Computed values

1. Al2O3 (space group Pna21): DFT (r2SCAN) shear modulus 117 GPa, modulus of elasticity 298 GPa [measured: Al2O3 (R-3c): shear modulus = 160 GPa (typical, >99% Al2O3 sintered ceramic); Al2O3 (phase not stated): Young's modulus = 386 GPa (ceramic, 99.9% alumina)]
2. LiCr(CO3)2 (space group R-3): r2SCAN+U shear modulus 55 GPa, modulus of elasticity 135 GPa
3. CuVO4 (space group Imma, orthorhombic): r2SCAN+U+rVV10 shear modulus 49 GPa, modulus of elasticity 127 GPa
4. FeCo5Ga4 (space group P4/mmm, tetragonal): DFT (r2SCAN) shear modulus 96 GPa, modulus of elasticity 246 GPa
5. Bi5Fe2O12 (space group C2/m): r2SCAN+U shear modulus 42 GPa, modulus of elasticity 114 GPa
6. ScZr7N8 (space group C2/m, monoclinic): r2SCAN+rVV10 shear modulus 163 GPa, modulus of elasticity 406 GPa
7. Tb6AuTe5 (space group C2/m, monoclinic): DFT (r2SCAN) shear modulus 35 GPa, modulus of elasticity 88 GPa
8. Ag2BeSnTe4 (space group I-42m, tetragonal): DFT (r2SCAN) shear modulus 17 GPa, modulus of elasticity 44 GPa